DFT results

trigonal K6O2Te (space group P-31m)
functional: r2SCAN
average electron effective mass: 0.38 m0

rhombohedral ordered GaTe0.5Se0.5 (space group R3m)
functional: LDA
remark: doubtful: the gap is so narrow that the bands may be inverted
average electron effective mass: 0.07 m0

monoclinic Br2Se2Zr (space group C2/m)
functional: LDA
average electron effective mass: 0.83 m0

CaCuTeF (space group P4/nmm)
functional: LAK
average electron effective mass: 0.58 m0

RbScCdBr6 (space group P312)
functional: PBEsol
remark: doubtful
average electron effective mass: 1.01 m0

cubic GeHfPd (space group F-43m)
functional: MS2
average electron effective mass: 0.61 m0

cubic Ba2GaNbO6 (space group Fm-3m)
functional: PBEsol
remark: doubtful
average electron effective mass: 1.59 m0

cubic AlO4V (space group F-43m)
functional: PBEsol
average electron effective mass: 3.26 m0